{"formula": "TiNbNi2", "sg": "Pm", "case": "no spin", "xc": "DFT-r2SCAN", "states at Fermi level [per eV per atom]": 0.851}